Computed values

TaNbRu5Co (space group P4/mmm, tetragonal), V_Ru^0 (next to 4 Nb and 8 Ru), 32-atom cell by r2SCAN meta-GGA → avg. 1NN radial relaxation around the defect (+ outward, − inward) -0.021 Å, largest atomic shift in the host crystal 0.042 Å
Ca2Pt3NiSi4 (space group P-4m2, tetragonal), V_Pt^0 (4-fold site), 30-atom cell by r2SCAN meta-GGA → avg. 1NN radial relaxation around the defect (+ outward, − inward) -0.114 Å, largest atomic shift in the host crystal 0.159 Å
Rb2Ag2SeTe (space group P-6m2), neutral Ag-on-Te antisite, 24-atom cell by r2SCAN meta-GGA → avg. 1NN radial relaxation around the defect (+ outward, − inward) -0.008 Å, largest atomic shift in the host crystal 0.024 Å
Sr2Ag4ZnSn3 (space group P-4m2, tetragonal), V_Ag^0 (site 3 of 3), 30-atom cell by r2SCAN meta-GGA → avg. 1NN radial relaxation around the defect (+ outward, − inward) -0.282 Å, largest atomic shift in the host crystal 0.489 Å
La3Ag5Zn6 (space group C2/m, monoclinic), V_Zn^0 (8-fold site), 28-atom cell by r2SCAN meta-GGA → avg. 1NN radial relaxation around the defect (+ outward, − inward) 0.006 Å, largest atomic shift in the host crystal 0.115 Å
InGa6P7 (space group P1, triclinic), V_Ga^0 (site 2 of 3), 28-atom cell by r2SCAN meta-GGA → avg. 1NN radial relaxation around the defect (+ outward, − inward) -0.109 Å, largest atomic shift in the host crystal 0.282 Å
Ca2OsInO6 (space group P2_1/c, monoclinic), V_O^0 (next to 1 Ca, 1 In and 1 Os), 40-atom cell by r2SCAN meta-GGA (remark: not the ground state) → avg. 1NN radial relaxation around the defect (+ outward, − inward) -0.207 Å, largest atomic shift in the host crystal 0.639 Å
CaZrFe4Si4 (space group P4/mmm, tetragonal), V_Zr^0, 40-atom cell by DFT (PBEsol) → avg. 1NN radial relaxation around the defect (+ outward, − inward) -0.003 Å, largest atomic shift in the host crystal 0.062 Å
Rh5PtAl6 (space group Cmmm, orthorhombic), V_Rh^0 (site 3 of 3), 36-atom cell by r2SCAN meta-GGA → avg. 1NN radial relaxation around the defect (+ outward, − inward) -0.035 Å, largest atomic shift in the host crystal 0.089 Å
ZrCu9In2 (space group R-3m, rhombohedral), V_In^0, 36-atom cell by r2SCAN meta-GGA → avg. 1NN radial relaxation around the defect (+ outward, − inward) -0.023 Å, largest atomic shift in the host crystal 0.221 Å
InGa6As7 (space group I-4m2, tetragonal), In_As^0 (site 1 of 4), 28-atom cell by r2SCAN meta-GGA → avg. 1NN radial relaxation around the defect (+ outward, − inward) 0.136 Å, largest atomic shift in the host crystal 0.144 Å
InNbO4 (space group Pnc2, orthorhombic), In_Nb^0, 24-atom cell by HSE06 hybrid DFT → avg. 1NN radial relaxation around the defect (+ outward, − inward) 0.197 Å, largest atomic shift in the host crystal 0.243 Å